| compound | space group | case | theory | minimum H-Ir distance [Å] |
|---|---|---|---|---|
| Ir | Fm-3m | interstitial H, another low site, H next to 4 Ir, 1.67 Å from the nearest ideal Ir site | r²SCAN | 1.77 |